Simulation summary

* reduced-density amorphous InGaZnO4 (ρ = 5.24 g cm⁻³), O atom (neighbours Ga at 1.89 Å (which has 3 O), Zn at 1.97 Å (4 O), In at 2.04 Å (5 O); 3.16 Å from the defect) at an O vacancy (charge +1; the missing O was bonded to 2 Ga and 1 Zn; nearest metals Zn at 1.8 Å, Ga at 1.8 Å, Ga at 2.8 Å, Ga at 3.7 Å and In at 3.9 Å): HSE06 on r²SCAN geometries (remark: not checked against measurements; a learned potential made the glass; this form is never the stable one in HSE06) isotropic ¹⁷O hyperfine coupling -38.4 MHz, principal ¹⁷O hyperfine value (smallest in size) -26.4 MHz, principal ¹⁷O hyperfine value (middle in size) -27.3 MHz, principal ¹⁷O hyperfine value (largest in size) -61.3 MHz
* amorphous Ga2O3, O atom (neighbours Ga at 1.86 Å (which has 4 O), Ga at 1.86 Å (3 O), Ga at 1.90 Å (4 O); 3.14 Å from the defect) at an O vacancy holding one H (charge 0; as H on metal; the missing O was bonded to 3 Ga; nearest metals Ga at 1.6 Å, Ga at 1.8 Å, Ga at 2.0 Å, Ga at 3.2 Å and Ga at 3.4 Å): LAK on r²SCAN geometries (remark: not checked against measurements; a learned potential made the glass; this form is never the stable one in HSE06) isotropic ¹⁷O hyperfine coupling -63.9 MHz, principal ¹⁷O hyperfine value (smallest in size) -55.0 MHz, principal ¹⁷O hyperfine value (middle in size) -55.4 MHz, principal ¹⁷O hyperfine value (largest in size) -81.4 MHz
* amorphous gallium zinc oxide with an atomic Ga:Zn ratio of 5:1, O atom (neighbours Ga at 1.82 Å (which has 3 O), Ga at 1.91 Å (5 O), Zn at 1.97 Å (5 O); 2.67 Å from the defect) at an O vacancy holding one H (charge 0; as H on metal; the missing O was bonded to 2 Ga and 1 Zn; nearest metals Ga at 1.7 Å, Ga at 1.8 Å, Zn at 2.4 Å, Ga at 2.9 Å and Ga at 3.1 Å): HSE06 on r²SCAN geometries (remark: not checked against measurements; a learned potential made the glass; this form is never the stable one in HSE06) isotropic ¹⁷O hyperfine coupling -25.9 MHz, principal ¹⁷O hyperfine value (smallest in size) -13.4 MHz, principal ¹⁷O hyperfine value (middle in size) -14.2 MHz, principal ¹⁷O hyperfine value (largest in size) -50.0 MHz
* amorphous gallium zinc oxide with an atomic Ga:Zn ratio of 1:1, O atom (neighbours Ga at 1.85 Å (which has 4 O), Ga at 1.86 Å (3 O), Zn at 2.00 Å (5 O); 3.38 Å from the defect) at an O vacancy (charge +1; the missing O was bonded to 2 Ga and 2 Zn; nearest metals Zn at 1.9 Å, Ga at 2.0 Å, Ga at 2.5 Å, Zn at 2.6 Å and Zn at 3.1 Å): HSE06 on r²SCAN geometries (remark: not checked against measurements; a learned potential made the glass; this form is never the stable one in HSE06) isotropic ¹⁷O hyperfine coupling -27.6 MHz, principal ¹⁷O hyperfine value (smallest in size) -17.6 MHz, principal ¹⁷O hyperfine value (middle in size) -17.7 MHz, principal ¹⁷O hyperfine value (largest in size) -47.6 MHz